Computed values

| Compound | Case | Functional | Remark | Ti 2p3/2 binding energy (referenced to the vacuum level of the adsorbate-free surface, calibrated to one measured line) [eV] |
|---|---|---|---|---|
| surface-hydroxylated anatase TiO2(001) (4.7 OH_t/nm²) | surface Ti atom (bonded to 4 O, and to 2 F of the adsorbate; 1.6 Å below the adsorbate-free surface's top heavy atom) beside reacted NF3 (split into NO (with O from the slab, with no bond to the surface) and 3 × F (on Ti)), coverage 0.78 per nm² | PBEsol ΔSCF on r2SCAN+rVV10 geometries | its lab check passed, but had no case like this; the real surface's full reconstruction is left out; its calibration, in a metal, may not carry over; other products may be lower; less sure for a transition metal in a compound | 463.20 |